DFT (r2SCAN) run on Ca₂Ni [Pnma] finished: N(E) within ~0.4 eV of EF = 0.782 states/eV per atom
DFT (PBEsol) run on SrAgAl3Ga3 [P4mm] finished: N(E) within ~0.4 eV of EF = 0.268 states/eV per atom, maximum zone-centre vibrational frequency of the computational cell = 319.4 1/cm, mixing enthalpy with respect to P4/mmm SrAgAl₆ and P4/mmm SrAgGa₆ = -23.88 meV/atom
DFT (PBEsol) run on UFe₈Al₄ [C2/m], silicon-on-aluminum substitution, 1/8 substitution (remark: doubtful) finished: N(E) within ~0.4 eV of EF = 1.093 states/eV per atom, spin polarization near the Fermi level = -18.91 %, total magnetization of the cell = 21.02 μB, maximum spin magnetic moment on a single atom = 1.729 μB
v2-sregTM run on rock salt ZrN finished: N(E) within ~0.4 eV of EF = 0.333 states/eV per atom
r2SCAN+rVV10 run on PdNiCuSn [I-4m2], Bi substituting for Sn, 1 in 8 finished: N(E) within ~0.4 eV of EF = 0.446 states/eV per atom
hybrid DFT (HSE06) run on Nb₅GaSb₂ [C2/c], zinc-on-gallium substitution, 1/4 substitution finished: N(E) within ~0.4 eV of EF = 0.388 states/eV per atom
r2SCAN+rVV10 run on Mg₂LaPd [Cmcm] finished: N(E) within ~0.4 eV of EF = 0.535 states/eV per atom
DFT-LDA run on CrFe₁₇Ge₆ [C2] finished: N(E) within ~0.4 eV of EF = 1.181 states/eV per atom, spin polarization near the Fermi level = -18.80 %, maximum spin magnetic moment on a single atom = 1.896 μB
optB88-vdW run on Y₅Ge₃ [P6₃/mcm] finished: N(E) within ~0.4 eV of EF = 0.627 states/eV per atom
DFT (r2SCAN) run on YNiO₃ [Pnma], palladium-on-yttrium substitution, 1/8 substitution (remark: doubtful: the cells may differ in a second way, such as a distortion that only some of them made, so their differences needn't come from the stated change) finished: N(E) within ~0.4 eV of EF = 0.103 states/eV per atom, spin polarization near the Fermi level = 84.17 %, maximum spin magnetic moment on a single atom = 1.378 μB
r2SCAN+rVV10 run on Ba3FeSn2O9 [P-3m1], Sr substituting for Ba (site 2 of 2), 1 in 9 finished: N(E) within ~0.4 eV of EF = 0.100 states/eV per atom, spin polarization near the Fermi level = 92.44 %, total magnetization of the cell = 12 μB, maximum spin magnetic moment on a single atom = 3.450 μB
DFT (PBEsol) run on VNbCSn [P3̄m1], neutral hydrogen at an interstitial site, supercell size: 32 atoms finished: N(E) within ~0.4 eV of EF = 0.613 states/eV per atom
DFT (r2SCAN) run on Ge [C2/m] finished: N(E) within ~0.4 eV of EF = 0.446 states/eV per atom
hybrid DFT (HSE06) run on Hf3Zr3CN5 [Pmm2], O substituting for N (site 3 of 5), 1 in 10 finished: N(E) within ~0.4 eV of EF = 0.237 states/eV per atom
r2SCAN+D3(BJ) run on TaW₃S₃Se₅ [Pm], neutral vacancy on the sulfur sublattice (site 1 of 3), supercell size: 24 atoms finished: N(E) within ~0.4 eV of EF = 0.179 states/eV per atom
DFT (r2SCAN) run on Si₈CGe₇ [Pm], gallium-on-silicon substitution (site 4 of 8), Ga doping level: 12.5% finished: N(E) within ~0.4 eV of EF = 0.142 states/eV per atom